Compound & Symmetry & Theory & Result \\
\hline
ZrNbSe4 & C2/m & r2SCAN+rVV10 & EFG V_zz (Zr) -4.76 ×10²¹ V/m²; asymmetry parameter of the electric field gradient at Zr 0.33; size of the Zr NMR quadrupolar coupling C_Q 20.3 MHz; highest pure quadrupole resonance frequency of zirconium 5.95 MHz; EFG V_zz (Nb) -5.98 ×10²¹ V/m²; asymmetry parameter of the electric field gradient at Nb 0.39 \\
PdIn6Sb2 & P-62m & r2SCAN+rVV10 & EFG V_zz (Pd) 2.32 ×10²¹ V/m²; asymmetry parameter of the electric field gradient at Pd 0.00; size of the Pd NMR quadrupolar coupling C_Q 37.0 MHz; highest pure quadrupole resonance frequency of palladium 11.1 MHz; EFG V_zz (Sb) -8.72 ×10²¹ V/m²; asymmetry parameter of the electric field gradient at Sb 0.00 \\
gallium rhodium sulfide GaRhS3 & No. 62 & r²SCAN & EFG V_zz (Ga) 2.07 ×10²¹ V/m²; asymmetry parameter of the electric field gradient at Ga 0.75; size of the Ga NMR quadrupolar coupling C_Q 8.58 MHz; highest pure quadrupole resonance frequency of gallium 4.68 MHz; EFG V_zz (Rh) 2.55 ×10²¹ V/m²; asymmetry parameter of the electric field gradient at Rh 0.13 \\
Zn2MnSiO4(OH)2 & P21/c & r2SCAN+U & EFG V_zz (Mn) 2.74 ×10²¹ V/m²; asymmetry parameter of the electric field gradient at Mn 0.46; size of the Mn NMR quadrupolar coupling C_Q 21.9 MHz; highest pure quadrupole resonance frequency of manganese 6.32 MHz; EFG V_zz (Si) 0.78 ×10²¹ V/m²; asymmetry parameter of the electric field gradient at Si 0.34 \\
AgSn3Se6 & R3 & r2SCAN+rVV10 & EFG V_zz (Ag) 15.7 ×10²¹ V/m²; asymmetry parameter of the electric field gradient at Ag 0.00 \\
cesium gadolinium sulfide CsGdS2 & No. 166 & r2SCAN+rVV10 & EFG V_zz (Cs) -17.2 ×10²¹ V/m²; asymmetry parameter of the electric field gradient at Cs 0.00; size of the Cs NMR quadrupolar coupling C_Q 1.42 MHz; highest pure quadrupole resonance frequency of cesium 0.305 MHz; EFG V_zz (Gd) 5.50 ×10²¹ V/m²; asymmetry parameter of the electric field gradient at Gd 0.01 \\
InSnBr2Cl & Imm2 & r2SCAN+rVV10 & EFG V_zz (In) -11.2 ×10²¹ V/m²; asymmetry parameter of the electric field gradient at In 0.75; size of the In NMR quadrupolar coupling C_Q 209 MHz; highest pure quadrupole resonance frequency of indium 33.2 MHz; EFG V_zz (Sn) -20.6 ×10²¹ V/m²; asymmetry parameter of the electric field gradient at Sn 0.14 \\
Ag2Ni2RhO6 & C2/m & r2SCAN+U & EFG V_zz (Ag) -17.6 ×10²¹ V/m²; asymmetry parameter of the electric field gradient at Ag 0.04; EFG V_zz (Ni) -1.69 ×10²¹ V/m²; asymmetry parameter of the electric field gradient at Ni 0.57; size of the Ni NMR quadrupolar coupling C_Q 6.61 MHz; highest pure quadrupole resonance frequency of nickel 3.48 MHz \\
ordered CdI1.5Br0.5 & No. 25 & r2SCAN+rVV10 & EFG V_zz (Br) -24.7 ×10²¹ V/m²; asymmetry parameter of the electric field gradient at Br 0.86; size of the Br NMR quadrupolar coupling C_Q 184 MHz; highest pure quadrupole resonance frequency of bromine 103 MHz \\
titanium tin oxide Ti4SnO10 & No. 2 & r²SCAN & EFG V_zz (Sn) -3.60 ×10²¹ V/m²; asymmetry parameter of the electric field gradient at Sn 0.98 \\
Cs2PaCl7 & C2/c & r2SCAN+rVV10 & EFG V_zz (Cs) -4.14 ×10²¹ V/m²; asymmetry parameter of the electric field gradient at Cs 0.25; size of the Cs NMR quadrupolar coupling C_Q 0.343 MHz; highest pure quadrupole resonance frequency of cesium 0.073 MHz; EFG V_zz (Pa) -23.6 ×10²¹ V/m²; asymmetry parameter of the electric field gradient at Pa 0.50 \\
nickel chromium tin oxide Ni2CrSnO6 & No. 146 & r2SCAN+U & EFG V_zz (Cr) 0.34 ×10²¹ V/m²; asymmetry parameter of the electric field gradient at Cr 0.00; size of the Cr NMR quadrupolar coupling C_Q 1.25 MHz; highest pure quadrupole resonance frequency of chromium 0.625 MHz; EFG V_zz (Sn) 3.06 ×10²¹ V/m²; asymmetry parameter of the electric field gradient at Sn 0.00 \\
radium vanadium fluoride RaVF6 & No. 12 & r2SCAN+U & EFG V_zz (Ra) 9.26 ×10²¹ V/m²; asymmetry parameter of the electric field gradient at Ra 0.79; EFG V_zz (V) 11.7 ×10²¹ V/m²; asymmetry parameter of the electric field gradient at V 0.38; size of the V NMR quadrupolar coupling C_Q 14.7 MHz; highest pure quadrupole resonance frequency of vanadium 3.10 MHz \\
Ti4Al3 intermetallic & No. 191 & r²SCAN & EFG V_zz (Al) -1.32 ×10²¹ V/m²; asymmetry parameter of the electric field gradient at Al 0.47; size of the Al NMR quadrupolar coupling C_Q 4.67 MHz; highest pure quadrupole resonance frequency of aluminum 1.35 MHz \\
Li2VO2(PO4) & No. 33 & r²SCAN & EFG V_zz (V) -4.91 ×10²¹ V/m²; asymmetry parameter of the electric field gradient at V 0.60; size of the V NMR quadrupolar coupling C_Q 6.18 MHz; highest pure quadrupole resonance frequency of vanadium 1.27 MHz; EFG V_zz (P) -2.74 ×10²¹ V/m²; asymmetry parameter of the electric field gradient at P 0.34 \\
terbium ruthenium silicide TbRu2Si2 & No. 139 & r²SCAN & EFG V_zz (Ru) 6.10 ×10²¹ V/m²; asymmetry parameter of the electric field gradient at Ru 0.00; size of the Ru NMR quadrupolar coupling C_Q 67.9 MHz; highest pure quadrupole resonance frequency of ruthenium 20.4 MHz; EFG V_zz (Si) 2.30 ×10²¹ V/m²; asymmetry parameter of the electric field gradient at Si 0.00 \\
Hf6Fe5Cu intermetallic & No. 71 & r²SCAN & EFG V_zz (Cu) 0.37 ×10²¹ V/m²; asymmetry parameter of the electric field gradient at Cu 0.92; size of the Cu NMR quadrupolar coupling C_Q 1.97 MHz; highest pure quadrupole resonance frequency of copper 1.11 MHz \\
MnCu4Au intermetallic & No. 216 & r²SCAN & EFG V_zz (Cu) -4.32 ×10²¹ V/m²; asymmetry parameter of the electric field gradient at Cu 0.01; size of the Cu NMR quadrupolar coupling C_Q 23.0 MHz; highest pure quadrupole resonance frequency of copper 11.5 MHz \\
silver iron fluoride AgFe2F8 & No. 12 & r2SCAN+U & EFG V_zz (Ag) 17.1 ×10²¹ V/m²; asymmetry parameter of the electric field gradient at Ag 0.46; EFG V_zz (Fe) -3.20 ×10²¹ V/m²; asymmetry parameter of the electric field gradient at Fe 0.32 \\
Ti3FeRu4 intermetallic & No. 123 & r²SCAN & EFG V_zz (Fe) -0.38 ×10²¹ V/m²; asymmetry parameter of the electric field gradient at Fe 0.00 \\
Pt2VAl intermetallic & No. 123 & r²SCAN & EFG V_zz (V) -0.98 ×10²¹ V/m²; asymmetry parameter of the electric field gradient at V 0.00; size of the V NMR quadrupolar coupling C_Q 1.23 MHz; highest pure quadrupole resonance frequency of vanadium 0.264 MHz; EFG V_zz (Al) -0.24 ×10²¹ V/m²; asymmetry parameter of the electric field gradient at Al 0.00 \\
Ho2NBr3 & No. 12 & r2SCAN+rVV10 & EFG V_zz (N) 1.93 ×10²¹ V/m²; asymmetry parameter of the electric field gradient at N 0.26; size of the N NMR quadrupolar coupling C_Q 0.954 MHz; highest pure quadrupole resonance frequency of nitrogen 0.779 MHz \\
yttrium selenide YSe3 & No. 63 & r2SCAN+rVV10 & EFG V_zz (Y) 2.57 ×10²¹ V/m²; asymmetry parameter of the electric field gradient at Y 0.01 \\
gamma-LiFeO2 & - & r2SCAN+U & EFG V_zz (O) -4.52 ×10²¹ V/m²; asymmetry parameter of the electric field gradient at O 0.82; size of the O NMR quadrupolar coupling C_Q 2.80 MHz; highest pure quadrupole resonance frequency of oxygen 0.762 MHz \\